Calculated properties

Ac1 H2 in Fm3̄m; r2SCAN meta-GGA; average volume per atom: 17.3 Å3/atom
O9 P3 Sb1 in Cc; r2SCAN meta-GGA; average volume per atom: 14.9 Å3/atom